Relaxed structures from a DFT study of the aqueous cleavage of the Si-N bond of Si(OH)F2-NHSiH3 (a cluster model of silicon nitride) by HF2⁻ with NH4⁺; 3 further explicit waters, its parts already together

They can include metastable forms and fragments. Learned potentials proposed many of the starting structures.

The reactants' complex (4 F, 16 H, 2 N, 4 O and 2 Si atoms, singlet), relaxed in B3LYP-D4 in a continuum of water:
28
pbc="F F F"
O -0.968 0.379 -1.534
Si 0.432 -0.14 -2.135
F 0.174 -1.691 -2.484
F 0.726 0.492 -3.584
N 1.774 0.117 -1.16
Si 3.456 0.316 -1.56
F 1.305 -0.037 1.717
F -0.301 1.503 2.255
N -2.229 -1.411 0.375
O -2.65 0.243 2.628
O -1.124 2.506 -0.063
O 0.299 -2.483 1.06
H -1.012 1.238 -0.996
H 1.578 0.102 -0.148
H 4.282 -0.613 -0.751
H 3.624 0.017 -3.001
H 3.92 1.7 -1.291
H 0.536 0.701 1.984
H -2.008 -0.793 -0.425
H -1.358 -1.936 0.618
H -2.983 -2.058 0.129
H -2.505 -0.821 1.195
H -1.812 0.757 2.549
H -3.357 0.901 2.547
H -0.79 2.212 0.82
H -0.527 3.216 -0.344
H 0.717 -1.63 1.311
H 0.799 -2.787 0.288

The products' complex (4 F, 16 H, 2 N, 4 O and 2 Si atoms, singlet), relaxed in B3LYP-D4 in a continuum of water:
28
pbc="F F F"
O -0.443 -0.905 -2.246
Si 0.069 -2.255 -1.422
F 1.444 -1.446 -0.801
F 1.072 -3.323 -2.166
N 0.305 -0.307 1.729
Si 2.119 -0.104 1.761
F -0.8 1.755 0.448
F -1.268 -3.133 -2.007
N -2.614 0.393 -0.942
O 0.667 3.408 1.921
O 0.674 1.547 -1.747
O -0.401 -2.528 0.169
H 0.095 -0.085 -2.113
H -0.171 0.512 1.251
H 2.394 0.626 3.015
H 2.501 0.693 0.586
H 2.713 -1.451 1.792
H -0.095 -0.375 2.673
H -3.236 0.983 -1.504
H -3.18 -0.237 -0.364
H -1.989 -0.164 -1.563
H 0.011 -1.169 1.21
H -1.993 0.99 -0.331
H 0.104 2.83 1.351
H 1.606 1.526 -1.484
H 0.175 1.688 -0.904
H -1.246 -2.99 0.268
H 1.488 3.522 1.42

An intermediate (4 F, 16 H, 2 N, 4 O and 2 Si atoms, singlet), relaxed in B3LYP-D4 in a continuum of water:
28
pbc="F F F"
O 0.34 0.134 0.453
Si 0.931 -1.04 -0.656
F 2.028 0.068 -1.329
F -0.107 -2.179 0.044
N 2.326 -1.621 0.58
Si 2.323 -0.841 2.21
F -1.157 1.688 -2.117
F 1.462 -2.215 -1.758
N -2.256 -0.148 1.168
O 0.371 2.822 -0.297
O -3.4 1.568 -0.759
O -0.364 -0.581 -1.902
H -2.444 0.16 2.127
H 2.256 -2.641 0.681
H 1.045 -1.134 2.881
H 2.609 0.595 2.054
H 3.43 -1.481 2.962
H -2.588 1.637 -1.329
H -1.222 -0.057 0.946
H 0.522 1.072 0.233
H -2.792 0.447 0.493
H 3.235 -1.469 0.126
H -2.544 -1.126 1.071
H -0.193 2.505 -1.048
H -0.208 -0.941 -2.789
H -4.082 1.186 -1.332
H -0.697 0.423 -2.001
H 1.174 3.171 -0.711

An intermediate (4 F, 16 H, 2 N, 4 O and 2 Si atoms, singlet), relaxed in B3LYP-D4 in a continuum of water:
28
pbc="F F F"
O -0.738 -0.962 0.539
Si 0.476 -1.972 0.116
F 1.469 -1.7 -1.159
F 0.947 -3.21 1.07
N 1.667 -0.824 1.158
Si 1.122 -0.363 2.817
F -1.927 1.066 -2.15
F -0.477 -2.989 -0.814
N -1.146 2.056 0.162
O 1.617 1.613 -0.412
O -3.02 -0.875 -0.855
O 0.58 0.673 -2.739
H -1.609 -1.06 0.068
H 2.598 -1.257 1.194
H 0.36 -1.485 3.397
H 0.303 0.857 2.695
H 2.337 -0.095 3.618
H -2.652 -0.153 -1.443
H -1.526 1.715 -0.771
H -0.108 2.068 0.099
H -1.5 2.991 0.383
H 1.794 0.051 0.607
H -1.42 1.398 0.897
H 2.325 2.261 -0.54
H -0.396 0.776 -2.555
H -3.18 -1.631 -1.439
H 0.766 -0.271 -2.62
H 1.339 1.321 -1.321

An intermediate (4 F, 16 H, 2 N, 4 O and 2 Si atoms, singlet), relaxed in B3LYP-D4 in a continuum of water:
28
pbc="F F F"
O -0.186 -0.238 1.855
Si 1.194 0.652 1.54
F 1.835 -0.625 0.537
F 0.595 1.896 2.531
N 1.38 1.75 0.193
Si 2.592 1.606 -1.05
F 2.454 0.418 2.571
F -3.618 -1.523 0.623
N 0.078 -1.488 -1.533
O -2.549 0.598 0.864
O -1.041 1.164 -1.332
O -1.125 -2.645 0.718
H -1.055 -3.565 1.013
H 1.167 2.718 0.436
H 2.217 0.602 -2.074
H 2.691 2.931 -1.713
H 3.934 1.245 -0.524
H -3.175 -0.573 0.712
H 1 -1.297 -1.116
H -0.452 -2.066 -0.845
H -0.409 -0.578 -1.664
H 0.179 -1.976 -2.427
H -1.724 0.371 1.371
H -2.183 0.876 -0.014
H -0.24 1.487 -0.849
H -1.212 1.815 -2.031
H -2.081 -2.421 0.735
H -0.265 -1.136 1.472

An intermediate (4 F, 16 H, 2 N, 4 O and 2 Si atoms, singlet), relaxed in B3LYP-D4 in a continuum of water:
28
pbc="F F F"
O -0.33 -0.206 1.2
Si 0.954 0.992 1.318
F 0.138 1.764 2.602
F 1.877 0.051 2.369
N -0.063 2.15 0.052
Si -1.442 3.103 0.712
F 2.127 2.22 1.322
F 1.688 0.294 -0.059
N 0.536 -0.968 -2.268
O 1.143 -3.575 -1.401
O -1.94 -0.649 -0.941
O 0.428 -2.813 1.113
H -0.916 -0.172 1.97
H 0.617 2.785 -0.382
H -2.125 3.729 -0.445
H -0.904 4.151 1.598
H -2.369 2.182 1.394
H 0.529 -4.272 -1.678
H 1.109 -0.399 -1.623
H 0.775 -1.975 -2.114
H 0.704 -0.696 -3.24
H -0.462 -0.818 -2.004
H -1.413 -0.454 -0.123
H 0.883 -3.354 -0.469
H -0.393 1.558 -0.718
H -2.491 0.135 -1.084
H 0.185 -1.85 1.147
H 1.151 -2.912 1.751
